Computed values

Ba2TiGe2O8 [Cmm2] / DFT-PBEsol (remark: of the electrons alone, at long wavelengths) / refractive index: 1.88 / birefringence: 0.0385
tetragonal strontium molybdate / DFT-HSE06 (remark: of the electrons alone, at long wavelengths) / refractive index: 1.81 / birefringence: 0.00132; vs observed: refractive index 1.94 (scheelite, single crystal)